crystal	system	method	remark	result
GaEt3 adsorbed on bare hexagonal La2O3(0001)	adsorbed without dissociation, 0.83/nm²	r²SCAN+rVV10	-	surface deformation energy 0.19 eV; adsorbate distortion energy 0.51 eV; E_int between the deformed adsorbate and surface -2.51 eV; non-local van der Waals contribution to the adsorption energy -0.63 eV
NO on clean monoclinic HfO2(001)	adsorbed without dissociation, 0.95/nm²	r²SCAN+rVV10	the surface is metastable, as it has a lower form; a bond of the surface opens	surface deformation energy 3.37 eV; adsorbate distortion energy 1.88 eV; E_int between the deformed adsorbate and surface -6.46 eV; non-local van der Waals contribution to the adsorption energy -0.20 eV; ZPE change on adsorption 0.07 eV; largest harmonic wavenumber of the adsorbed species 1238 cm-1
SiMe3(NMe2) adsorbed on bare monoclinic ZrO2(001)	adsorbed without dissociation, 0.93/nm²	r²SCAN+rVV10	the surface is metastable, as it has a lower form; a bond of the surface opens	surface deformation energy 0.41 eV; adsorbate distortion energy 0.32 eV; E_int between the deformed adsorbate and surface -2.49 eV; non-local van der Waals contribution to the adsorption energy -0.55 eV
adsorbed CF2 on Ge(110):H with every surface Ge site bearing one H	adsorbed without dissociation, 0.74/nm²	r²SCAN+rVV10	at best metastable, as a reacted form is lower in r2SCAN+rVV10	surface deformation energy 0.50 eV; adsorbate distortion energy 0.05 eV; E_int between the deformed adsorbate and surface -0.87 eV; non-local van der Waals contribution to the adsorption energy -0.12 eV; ZPE change on adsorption 0.06 eV; largest harmonic wavenumber of the adsorbed species 1172 cm-1
acetylacetone (enol) adsorbed on GaN(10-10), with one F on each top Ga and one H on each top N	adsorbed without dissociation, 1.01/nm²	r²SCAN+rVV10	-	surface deformation energy 0.08 eV; adsorbate distortion energy 0.03 eV; E_int between the deformed adsorbate and surface -0.99 eV; non-local van der Waals contribution to the adsorption energy -0.36 eV
RuO4* on rutile TiO2(110) chlorinated with 2.6 on-top and 2.6 bridging Cl per nm²	adsorbed without dissociation, 0.87/nm²	r²SCAN+rVV10	-	surface deformation energy 0.12 eV; adsorbate distortion energy 0.04 eV; E_int between the deformed adsorbate and surface -1.35 eV; non-local van der Waals contribution to the adsorption energy -0.46 eV; ZPE change on adsorption 0.03 eV; largest harmonic wavenumber of the adsorbed species 996 cm-1
BF3 adsorbed at the bare (110) facet of In0.5Ga0.5As	adsorbed without dissociation, 0.69/nm²	r²SCAN+rVV10	the alloy is an ordered stand-in	surface deformation energy 0.21 eV; adsorbate distortion energy 1.24 eV; E_int between the deformed adsorbate and surface -2.09 eV; non-local van der Waals contribution to the adsorption energy -0.19 eV; ZPE change on adsorption -0.01 eV; largest harmonic wavenumber of the adsorbed species 1240 cm-1
WCl5 adsorbed on bare bixbyite In2O3(111)	coverage 0.56 per nm², intact	r²SCAN+rVV10	the gap nearly closes, so it's sensitive to the cell and method; at best metastable, as a reacted form is lower in r2SCAN+rVV10	surface deformation energy 2.25 eV; adsorbate distortion energy 2.07 eV; E_int between the deformed adsorbate and surface -7.55 eV; non-local van der Waals contribution to the adsorption energy -0.61 eV; ZPE change on adsorption 0.02 eV; largest harmonic wavenumber of the adsorbed species 382 cm-1
SiMe3(NMe2) adsorbed on α-cristobalite SiO2(101) with 4.9 NH2 per nm²	adsorbed without dissociation, 0.61/nm²	r²SCAN+rVV10	the surface is metastable, as it has a lower form	surface deformation energy 0.02 eV; adsorbate distortion energy 0.01 eV; E_int between the deformed adsorbate and surface -0.69 eV; non-local van der Waals contribution to the adsorption energy -0.35 eV
SiMe2(NMe2)2 adsorbed on amorphous Al2O3 with 7.2 F per nm²	adsorbed without dissociation, 0.90/nm²	r²SCAN+rVV10	one small patch, and a learned potential made the glass; the surface is metastable, as it has a lower form	surface deformation energy 1.16 eV; adsorbate distortion energy 0.70 eV; E_int between the deformed adsorbate and surface -3.94 eV; non-local van der Waals contribution to the adsorption energy -0.64 eV